Simulation summary

amorphous InGaZnO4 (cooled at 3 K/ps), O atom (bonded to 1 In and 2 Ga; 3.39 Å from the defect) at an O vacancy (charge 0; the missing O was bonded to 1 In, 1 Ga and 2 Zn; nearest metals Ga at 1.7 Å, Zn at 1.7 Å, In at 2.6 Å, Zn at 2.8 Å and Ga at 3.7 Å) by HSE06 on r2SCAN geometries (remark: such values missed their lab check; a learned potential made the glass) => ¹⁷O quadrupolar coupling constant C_Q 5.41 MHz